r2SCAN meta-GGA run on tetragonal HfZn2Al(113) in P4/mmm finished: WF = 4.0 eV
r2SCAN meta-GGA run on orthorhombic TiMoB3(101) in Cmcm finished: WF = 4.5 eV